Computed values

H-covered Ge(110) surface, apart from the reacting sites, reaction GeH3SiH3(g) → GeH3* + SiH3* (dissociative adsorption) at two bonded surface atoms (bare Ge and bare Ge), 1.36 nm² surface cell by r²SCAN+rVV10 → d(Ge–Ge) at the TS (bond formed) 2.83 angstrom, d(Si–Ge) at the TS (bond formed) 2.59 angstrom, TS bond length of the Ge–Si bond that is cleaved 2.55 angstrom, lower bound on the imaginary vibrational wavenumber of the transition state 154 1/cm